Calculated properties

Formula, Symmetry, System, Theory, Remark, Result
TiNbIr2, P4/mmm, "(100) surface, ending in 2 Ir over TiNb", DFT-r2SCAN, -, workfunction 4.37 eV
Hägg carbide (Fe₅C₂), -, "(3 1 0) face, terminated by C over Fe", DFT-r2SCAN, -, change in distance of the outermost C atoms from the slab midplane on relaxation -0.21 Å
monoclinic Bi₂Sr₄O₉, No. 14, "Oᵢ, at the chemical potentials of the host's decomposition phases", r2SCAN with HSE06 band edges, further charges may be stable, formation energy at the VBM for charge state +1 0.60 eV; formation energy at the VBM for charge state 0 1.71 eV; formation energy at the VBM for charge state -1 4.19 eV; formation energy at the VBM for charge state -2 6.39 eV
triclinic CuAgF₃, No. 2, -, DFT-r2SCAN, -, mean atomic volume 12.4 Å3/atom
cubic Ta₄Sr₃O₁₂, No. 204, -, DFT-r2SCAN, -, mean atomic volume 13.4 Å3/atom
monoclinic PaGa₂TlCl₈, No. 10, -, r2SCAN+rVV10, -, hull distance 136 meV/atom; atomisation energy per atom 3.67 eV atom⁻¹; D_calc 3.85 g/cm³; formation energy with SOC -1.513 eV atom⁻¹
cubic Sn₂Lu₂O₇, No. 227, "Mg(Lu), growth conditions most conducive to defect formation", r2SCAN with HSE06 band edges, -, formation energy at the VBM for charge state +2 1.51 eV; formation energy at the VBM for charge state 0 2.40 eV; formation energy at the VBM for charge state -1 3.20 eV
corundum-type Ta₂Mg₄O₉, -, "V(Mg), Wyckoff position 4d (1/3, 2/3, 0.02)", r2SCAN with HSE06 band edges, -, (2+/1+) defect level above the top of the valence band 0.85 eV; (2+/1+) defect level below the bottom of the conduction band 5.11 eV; (1−/2−) defect level above the top of the valence band 1.62 eV; (1−/2−) defect level below the bottom of the conduction band 4.33 eV
Co₂MnGa₀.₅Sb₀.₅, No. 225, statistically disordered mixed crystal, DFT-r2SCAN, -, E_mix -9.4 meV/atom; interaction parameter Ω -0.151 eV per shared site; total spin moment per atom 1.28 μB/atom; D_calc 9.03 g/cm³; relative volume of mixing ΔV_mix/V_Vegard -0.1 %
4H-SiC, -, Be(Si)–N(C) center, DFT-HSE06, -, acceptor ionization energy (0/1−) 0.49 eV; (0/1−) defect level below the bottom of the conduction band 2.65 eV
rhombohedral CaFe₂O₇B₂, No. 155, "(10-14) face, terminated by O over Fe, from the bulk band edges", DFT-HSE06, -, VBM depth below vacuum 8.09 eV
trigonal In₂Mg₂Se₅, No. 164, Seᵢ, r2SCAN+rVV10 with HSE06 band edges, -, unpaired electron number in the q = +2 state 0.00; unpaired electron number in the q = +1 state 1; unpaired electron number in the q = 0 state 0.00
α-quartz GeO₂, -, "Inᵢ migration, 3+ charge state", RPA+ on HSE06's orbitals, this method missed its lab check, energy barrier to migration along [0 0 1] 0.42 eV
A15 Mo3Pt, Pm-3n, "(110) surface, ending in half a plane of Mo over Mo and Pt", DFT-r2SCAN, -, surface energy γ 2.98 J/m²
monoclinic CrMnF₄, No. 14, "(1 0 0) face, terminated by F over Mn, from the bulk band edges", DFT-HSE06, -, CBM depth below vacuum 1.90 eV
monoclinic NbLuO₄, No. 13, Luᵢ, r2SCAN with HSE06 band edges, -, emission FWHM at 300 K for hole capture in charge state +2 0.44 eV
Ca3Ga2P4, C2/c, "P on Ga's site, in the growth that favours it most", r2SCAN with HSE06 band edges, further charges may be stable, midgap formation energy 1.86 eV
HfO2, Pca21, "P migration by the interstitial mechanism, polar orthorhombic, charge -1", DFT-r2SCAN, -, migration energy (E_m) parallel to [1 0 0] 0.67 eV; two-dimensional migration barrier ΔE_m in the (0 1 0) plane (upper limit) 1.30 eV; upper-bound migration barrier for 3D percolation 2.02 eV
MgInAlTe4, I-4, "Mg vacancy, in the growth that favours it most", r2SCAN+rVV10 with HSE06 band edges, further charges may be stable, midgap formation energy 0.94 eV
monoclinic SbPO₄, No. 11, Hᵢ, DFT-HSE06, -, (1+/1−) defect level above the top of the valence band 3.46 eV; (1+/1−) defect level below the bottom of the conduction band 2.00 eV
wurtzite AlAs, P63mc, "As vacancy, in the growth that favours it most", r2SCAN with HSE06 band edges, further charges may be stable, formation energy at the VBM for charge state +3 1.72 eV; formation energy at the VBM for charge state +2 1.98 eV; formation energy at the VBM for charge state +1 2.08 eV; formation energy at the VBM for charge state 0 3.34 eV; formation energy at the VBM for charge state -1 4.66 eV; formation energy at the VBM for charge state -2 6.63 eV
tetragonal AlGaSrS₄, No. 125, "F(S), growth conditions most conducive to defect formation", r2SCAN with HSE06 band edges, -, midgap formation energy 0.79 eV
theta-Al₂O₃, -, "V(O), Wyckoff position 4i (0.16, 0, 0.61)", DD-RSH-CAM, further charges may be stable, (2+/0) defect level above the top of the valence band 5.03 eV; (2+/0) defect level below the bottom of the conduction band 3.67 eV
Ba2WO5, Pnma, "O vacancy, site 4a at 0 0 0", r2SCAN with HSE06 band edges, further charges may be stable, unpaired electron number in the q = +2 state 0.00; unpaired electron number in the q = +1 state 1; unpaired electron number in the q = 0 state 0.00
trigonal Mn₂CaAs₂, No. 164, "(11-21) face, terminated by Mn over As", DFT-r2SCAN, -, mean in-plane tensile surface stress 0.6 N/m
orthorhombic Ga₂ZnO₄, No. 74, "Zn(Ga), 4e Wyckoff site, (x, y, z) = (0, 0.25, 0.63)", r2SCAN with HSE06 band edges, further charges may be stable, unpaired electron number in the q = 0 state 1; unpaired electron number in the q = -1 state 0.00
BeCdGe2P4, I-4, "Li on Be's site, in the growth that favours it most", r2SCAN with HSE06 band edges, -, formation energy at the VBM for charge state 0 1.03 eV; formation energy at the VBM for charge state -1 1.07 eV
Ba2LaB18, P4/mmm, "(001) surface, ending in half a plane of Ba over B, 4 B, B and La", DFT-r2SCAN, -, workfunction 2.57 eV
MgO, Fm-3m, B on Mg's site next to a vacancy of Mg, DFT-HSE06, -, spin magnetic moment in the +2 charge state 3 Bohr magnetons; spin magnetic moment in the +1 charge state 2 Bohr magnetons; spin magnetic moment in the 0 charge state 1 Bohr magnetons; spin magnetic moment in the -1 charge state 0 Bohr magnetons
MnNi4Ga3, R-3m, "(0001) surface, ending in half a plane of Ga over Ni", DFT-r2SCAN, -, surface energy γ 1.75 J/m²
K4SnO4, P-1, -, r2SCAN with HSE06 band edges, only lower bounds, n-type doping limit below the CBM -0.64 eV
beta-BeO, -, "Mg(Be), growth conditions most conducive to defect formation", r2SCAN with HSE06 band edges, -, midgap formation energy 1.38 eV